{"compound": "cubic boron arsenide", "system": "Cl at an interstitial site (Cl_i), charge +1", "method": "HSE06", "remark": "from a small supercell, whose images affect the defect strongly; rough, as an atom is too loosely held to be harmonic", "Cl–B stretching force constant for the nearest B atom [eV/Å²]": 17.5, "Cl–As stretching force constant for the nearest As atom [eV/Å²]": 18.9, "bond-stretching force constant between chlorine and its 2nd closest boron atom [eV/Å²]": 3.8, "bond-stretching force constant between chlorine and its 2nd closest arsenic atom [eV/Å²]": 7.5}